{"formula": "single Cr atom adsorbed on a suspended 2H-MoSe₂ monolayer", "xc": "hybrid DFT (HSE06)", "q at EF = E_VBM + Eg/2 [e]": 1, "most positive stable charge state [e]": 1, "q_min (stable charge states) [e]": 0.00}
{"formula": "aqueous-phase SiH₃-OH", "case": "starting species, no attack yet on the dash-marked bond", "xc": "B3LYP-D4/C-PCM", "interatomic distance r(Si-O) for the bond to the departing group [Å]": 1.662}
{"formula": "NH₃ + I → NH₂ + HI reaction with all species adsorbed on Al/Co-terminated CoAl(110)", "xc": "r²SCAN+rVV10//rev-vdW-DF2", "remark": "the same calculation in rev-vdW-DF2 missed its lab check; the slab's lower magnetic state isn't used", "E_act vs. separately adsorbed reactants [eV]": 2.13}
{"formula": "O_i in low-density a-InGaZnO₄ (ρ = 4.75 g/cm³)", "case": "peroxide site, bond lengths at q = 0: O–In 2.17 and 2.25 Å on one end, O–Zn 2.09 Å and O–In 2.16 Å on the other", "xc": "HSE06 (relaxed in HSE06)", "remark": "a learned potential made the glass; not checked against measurements, and a related check on crystals missed; one site in one model; includes a lasting rearrangement of the glass", "(0/-) charge transition level below the CBM [eV]": 0.56, "(-/2-) charge transition level below the CBM [eV]": 1.48, "(0/2-) charge transition level above the VBM [eV]": 1.80, "(0/-) charge transition level above the VBM [eV]": 2.26, "(-/2-) charge transition level above the VBM [eV]": 1.34}
{"formula": "β-Ga2O3", "sg": "C2/m", "case": "Si on Ga's site next to interstitial O, charge 0, spin 1/2, on the Ga site with 4 O at a mean 1.84 Å, about C1 symmetry", "xc": "DD-PBE0 on HSE06 geometries", "remark": "this charge is never the stable one", "N↑ − N↓ summed over all Ga atoms [electrons]": -0.02, "N↑ − N↓ summed over all O atoms [electrons]": 1.03, "N↑ − N↓ summed over all Si atoms [electrons]": -0.01}
{"formula": "the reaction CH3NCHCH* → CH3NCHC* + H* on Co/Si-terminated CoSi(100)", "xc": "harmonic transition-state theory on optB88-vdW//rev-vdW-DF2", "remark": "the same calculation in rev-vdW-DF2 missed its lab check on barriers; the barrier may be too low, as DFT didn't follow the whole path", "log10(kf/s⁻¹) at 200 °C": 7.1, "log10(kf/s⁻¹) at 300 °C": 8.2, "log10(kf/s⁻¹) at 400 °C": 9.0, "log10 of the reverse reaction rate per site in s⁻¹ at unit coverages and 300 °C": 7.1}
{"formula": "oxygen vacancy (V_O) close to the interface between amorphous SiO₂ and amorphous InGaZnO₄", "case": "0.1 Å into the amorphous SiO2 from interface 2, total charge +1, reaction: H in the O vacancy → the vacancy + H on a nearby anion", "xc": "DFT (r2SCAN)", "remark": "one path at one site in one model; not checked against measurements", "ETS − EIS [eV]": 1.76, "reverse barrier [eV]": 1.38, "energy of the final state relative to the initial state [eV]": 0.38}
{"formula": "amorphous SiO₂ with 4.1×10¹⁴ OH/cm²", "case": "(benzene)(1,3-cyclohexadiene)ruthenium adsorbed on a full inhibitor layer of bis(dimethylamino)dimethylsilane (bound by SiMe2(NMe2)2 + H* → SiC4H12N* + C2H7N; 2.1 per nm²), less one molecule per cell,, 1.45 nm² periodic slab, gas held at 10 Pa", "xc": "transition-state theory on ωB97M-V//r²SCAN+rVV10", "remark": "not checked against measurements; one patch of a glass that a learned potential made; the reference layer relaxed to a lower form; the slab has a lower form; with estimated vibrations", "log10 θeq of the intact molecule at 250 °C, neglecting reactions": -5.8}
{"formula": "amorphous In-Ga-Zn oxide (In:Ga:Zn = 3:1:1)", "case": "O atom (bonded to 4 In at 2.12 to 2.35 Å), defect-free, quenched sample 2", "xc": "LAK on r²SCAN geometries", "remark": "such values missed their lab check; a learned potential made the glass", "C_Q(¹⁷O) [MHz]": 1.17}
{"formula": "rock-salt magnesium monoxide", "case": "Ti substitutional on Mg next to a Mg monovacancy, in the lowest-energy configuration along its migration path", "xc": "DFT (PBEsol)", "remark": "not checked against measurements", "relaxation volume ΔV_rel of the 0 charge state [Å3]": 0.3}
{"formula": "aqueous reaction with reactants SiF(CH₃)₂(OSiH₃) and HF and products SiF₂(CH₃)₂ and SiH₃(OH)", "case": "non-ionized species at 1 mol·L⁻¹ in pure water, solvent not modeled explicitly", "xc": "LC-ωPBE-D3(BJ)/SMD//B3LYP-D4", "remark": "checked against only a few measurements; the continuum hydrates HF too weakly", "Gibbs free energy of reaction at 25 °C [kJ/mol]": -28.6}
{"formula": "gas-phase reaction RhF6 → RhF5 + F", "xc": "ωB97M-V//PBE0-D3(BJ)", "remark": "not checked against measurements", "ΔHr(T = 298 K) [kJ/mol]": 160.5}
{"formula": "the gas-phase ion-pair formation e⁻ + SnMe3(OH) → SnMe2(OH)⁺ + CH3⁻ + e⁻", "xc": "ωB97M-V//ωB97X-D3(BJ)", "remark": "not checked against measurements", "thermochemical threshold Eth(0 K) [eV]": 9.50}
{"formula": "rocksalt-structured GaN with 12.5% of its cation sites taken by Li and 12.5% by Nb", "case": "zero stress, one Ga₃₆Li₆Nb₆N₄₈ special quasirandom structure (SQS)", "xc": "r²SCAN+rVV10", "remark": "not checked against measurements", "unit-cell edge length a [Å]": 4.255}
{"formula": "clean W(110)", "case": "C atom (in C2H5; bonded to 3 H and C, and to W of the surface) of reacted ZnEt2 (split into C2H5Zn (on W) and C2H5 (on W)), surface concentration Γ = 0.88 nm⁻²", "xc": "RPBE ΔSCF on r²SCAN+rVV10 geometries", "remark": "its lab check passed, but had no case like this; other products may be lower", "carbon 1s electron binding energy below the Fermi level after calibration against a single experimental peak [eV]": 284.97}
{"formula": "normal O site near the interface of an amorphous Al₂O₃ film on amorphous In₃GaZn₂O₈", "case": "3.9 Å into the amorphous In3GaZn2O8 from interface 1, total charge +1, reaction: O-H → H on another O, sought towards the channel's middle", "xc": "HISS", "remark": "one path at one site in one model; may include a change elsewhere in the stack; more than one step, with one saddle converged; the products have a lower arrangement; not checked against measurements", "reverse barrier [eV]": 0.38}